Computed values

1. TlIn5Se7 in P21/m, (001) surface: r2SCAN+rVV10 surface energy 0.34 J/m^2
2. AgLaF4(0001) surface in P-6: r²SCAN surface energy 0.60 J/m^2
3. Ag2HgSiTe2S2 in C2, (001) surface: r2SCAN+rVV10 surface energy 0.41 J/m^2
4. Y3GaC in Pm-3m, (210) surface: r2SCAN+rVV10 surface energy 1.59 J/m^2
5. Sc5O7(20-1) surface in C2/m: r2SCAN+rVV10 surface energy 1.42 J/m^2
6. ScSeF in Cmcm, (041) surface: r²SCAN surface energy 0.46 J/m^2
7. MoW6(10-10) surface in R-3: r²SCAN surface energy 3.64 J/m^2
8. NbZrNa3Si3O12(11-1) surface in Cc: r2SCAN+rVV10 surface energy 1.04 J/m^2
9. RbCu3O2 in P-3m1, (0001) surface: r²SCAN (remark: may be polar) surface energy 0.64 J/m^2
10. Co2NiGe2 in Pmma, (210) surface: r²SCAN surface energy 1.82 J/m^2
11. Ni3Ti2Si(10-11) surface in P63/mmc: r²SCAN surface energy 2.36 J/m^2
12. PdTh(102) surface in Pnma: r²SCAN surface energy 1.24 J/m^2
13. Ba3MgIr2O9 in P63/mmc, (11-22) surface: r²SCAN surface energy 1.04 J/m^2
14. Rb2In4O7 in P-31m, (10-11) surface: r²SCAN surface energy 0.94 J/m^2
15. La3NS3(001) surface in Pnma: r2SCAN+D4 surface energy 0.63 J/m^2
16. Hf11N12 in P-1, (1-20) surface: r²SCAN surface energy 1.81 J/m^2
17. Pt2Hf2Mg(100) surface in P4/mbm: r²SCAN surface energy 1.78 J/m^2
18. Ga3MoN20O56(021) surface in P1: r2SCAN+rVV10 (remark: perhaps lowered by a distortion) surface energy 0.21 J/m^2
19. TaSn2 in Fddd, (010) surface: r²SCAN surface energy 1.22 J/m^2
20. spinel MgEr2Se4(111) surface: r2SCAN+rVV10 surface energy 0.84 J/m^2
21. Hf7TiO16 in P1, (100) surface: r2SCAN+rVV10 surface energy 1.62 J/m^2
22. RuV2(213) surface in I4/mmm: r²SCAN surface energy 3.23 J/m^2
23. BaAgZn in P-6m2, (0001) surface: r²SCAN surface energy 0.63 J/m^2
24. PtNiLa3(201) surface in P21/m: r²SCAN surface energy 0.74 J/m^2